Computed values

formula  space group  system  theory  remark  result
cubic nickel monoaluminide (NiAl)  Pm-3m  pair of substitutional Mn on the Al site and off-centre substitutional C on the Ni site, CsCl prototype, 108-site cell, d<sub>pair</sub> = 1.90 Å, d<sub>sites</sub> = 2.48 Å, 3 host atoms neighboring both defects, C adjacent to 1 Ni + 3 Al  DFT-r2SCAN  -  magnetic moment of Mn 3.32 μB; magnetic moment of C 0.13 μB
amorphous Al<sub>2</sub>O<sub>3</sub> on an amorphous InGaZn<sub>4</sub>O<sub>7</sub> substrate  -  O atom (bonded to 2 Al at 1.79 to 1.81 Å and 1 Zn at 1.92 Å; bonded to the added Zn; 5.2 Å into the amorphous Al2O3 from the interface) at Zn on Al's site (charge -1; 5.2 Å into the amorphous Al2O3 from the interface) in a stack  DFT-HSE06  one small model of the interface  intrinsic-atomic-orbital (IAO) charge of O (ground state) -1.00 e
ZrO<sub>2</sub>:(Mg,W) in the polar Pca2₁ phase, on 3.12% and 3.12% of cation sites respectively  -  stress-free, single Zr<sub>30</sub>MgWO<sub>64</sub> special quasirandom structure, lowest-barrier path found without constraints for polarization reversal in 32 formula units  DFT (LDA)  not checked against measurements  switching barrier 22.0 meV per formula unit
bcc Mo Σ5 (210)[001] symmetrical tilt grain boundary with Li impurity  -  0.89 nm² per solute atom  DFT-r2SCAN  this method missed its lab check  segregation energy from a substitutional site in bulk Mo (negative if bound) (most stable site) -0.56 eV
ZnS in the flat-layer P6_3/mmc-type hexagonal structure (planarity imposed), 8.33% of cation sites occupied by Mg  -  stress-free, Zn<sub>44</sub>Mg<sub>4</sub>S<sub>48</sub> SQS supercell, one configuration  HSE06 on r2SCAN+rVV10 geometries  not checked against measurements  energy relative to the wurtzite phase 311.9 meV per formula unit
HF<sub>2</sub>⁻-mediated Si–N bond breaking in the Si(NH<sub>2</sub>)<sub>3</sub>-NH<sub>2</sub> cluster model of silicon nitride in water  -  no added explicit waters, c(etchant) = 1 mol dm⁻³, alternative associative mechanism, the lowest path found being another  ωB97M-V/C-PCM//B3LYP-D4  this method missed its lab check; with so few waters the barrier may be far off; ωB97M-V's Si-N barriers are far below those from measured etch rates  Gibbs energy barrier at 25 °C (largest rise from the reactants or any minimum reached first) 74.0 kJ/mol
β-gallia  C2/m  complex of a Hf substitutional on Ga and a N substitutional on O, minimum-energy configuration at every charge state  DFT-HSE06  not checked against measurements  lowest principal value of the elastic dipole (positive if it expands the crystal) (charge 0) 10.5 eV; middle principal value of the elastic dipole (positive if it expands the crystal) (charge 0) 11.6 eV; highest principal value of the elastic dipole (positive if it expands the crystal) (charge 0) 13.8 eV
monoclinic tungstic oxide (WO<sub>3</sub>)  P2<sub>1</sub>/c  Ce substitutional on W  DFT-r2SCAN  -  distance from the Ce atom to its nearest neighbour, O (charge +2) 2.07 Å; displacement of the Ce atom from the lattice site (charge +2) 0.09 Å; distance from the Ce atom to its nearest neighbour, O (charge 0) 2.06 Å; displacement of the Ce atom from the lattice site (charge 0) 0.14 Å; distance from the Ce atom to its nearest neighbour, O (charge -2) 2.08 Å; displacement of the Ce atom from the lattice site (charge -2) 0.08 Å
hexagonal gallium(III) nitride  -  complex of a Mn substitutional on Ga and a vacant N site, defect charge +3, total spin 2, approximate point group Cs  DD-PBE0 on HSE06 geometries  -  net spin on all the Ga atoms 0.11 electrons; net spin on all the Mn atoms 3.83 electrons; net spin on all the N atoms 0.06 electrons
cubic gallium(III) phosphide  -  complex of a S substitutional on P and a S substitutional on P, charge +1, spin 1/2, about C2v symmetry, nucleus: P with 4 Ga at 2.32 to 2.36 Å, 6.0 Å from the atom with the most spin, mean of 2 alike  DFT-HSE06  this charge is never the stable one; the isotropic part lacks core polarization  isotropic ³¹P hyperfine coupling a 59.0 MHz; axial ³¹P hyperfine coupling b (A∥ = a + 2b) 2.99 MHz
tetragonal Al<sub>3</sub>Ru<sub>2</sub>  I4/mmm  Zr substitutional on Al, energetically preferred site among the inequivalent ones  PBEsol on r2SCAN geometries  not checked against measurements  solution energy (against bulk Zr and bulk Al) -0.12 eV
CH<sub>3</sub>CH(CH<sub>3</sub>)OH* → CH<sub>3</sub>CH(CH<sub>3</sub>)O* + H* on Ru(0001) precovered with 1.3 dmbd nm⁻²  -  1.59 nm² cell, dmbd: 2,3-dimethylbutadiene  harmonic transition-state theory on r2SCAN+rVV10//rev-vdW-DF2  the same calculation in rev-vdW-DF2 missed its lab check on clean surfaces' barriers; any barrier to entering the layer is left out; may be too fast, as any rise to the separated fragments isn't counted  log10 of the reaction probability per collision from the gas (300 °C, if the layer doesn't block it) 0.0
gaseous BrF5  -  name: bromine pentafluoride  G0W0@ωB97X-D3(BJ)//ωB97X-D3(BJ)  -  binding energy of occupied level 1 (counted from the highest, with levels of like energy grouped) 13.6 eV; binding energy of occupied level 2 (counted from the highest, with levels of like energy grouped) 15.2 eV; binding energy of occupied level 3 (counted from the highest, with levels of like energy grouped) 15.6 eV; binding energy of occupied level 4 (counted from the highest, with levels of like energy grouped) 16.0 eV; binding energy of occupied level 5 (counted from the highest, with levels of like energy grouped) 16.5 eV; binding energy of occupied level 6 (counted from the highest, with levels of like energy grouped) 17.8 eV
w-aluminium nitride  -  complex of a Ca substitutional on Al and a Ge substitutional on Al, charge +1, spin 1/2, about C1 symmetry, nucleus: Ge with 4 N at 1.81 to 1.88 Å, part of the defect, 5.25 Å from the atom with the most spin  DFT-HSE06  -  quadrupole coupling eQVzz/h of ⁷³Ge 19.1 MHz; field-gradient asymmetry η 0.52; net spin on the atom (in its Voronoi cell) 0.000 electrons
hydroxylated α-cristobalite SiO<sub>2</sub>(101) with 4.9 single silanols per nm²  -  reaction O-ZnCl* + Sb(SiMe3)3 → O-Zn(Sb(SiMe3)2)* + SiMe3Cl (ligand swap with a co-reactant; following O-H* + ZnCl2 → O-ZnCl* + HCl; the grafted Zn is bonded to one O and one OH of the surface), A = 1.63 nm² per surface cell  r2SCAN+rVV10  -  Bader charge of the reacting Zn atom at the transition state 0.94 e; Bader charge of the reacting Cl atom at the transition state -0.72 e; Bader charge of the reacting Sb atom at the transition state -0.48 e; Bader charge of the reacting Si atom at the transition state 2.65 e
a single Cr adatom at an A step (with a square microfacet) of Au(111)  -  -  transition-state theory on RPBE with r2SCAN+rVV10's prefactor  the same calculation in r2SCAN+rVV10 missed its lab check on barriers; only a scale, as the barrier is under 3 kT  rate per path of hopping on the terrace (100 °C) 6.1e+10 s⁻¹; rate per path of hopping on the terrace (250 °C) 1.4e+11 s⁻¹; rate per path of hopping on the terrace (400 °C) 2.3e+11 s⁻¹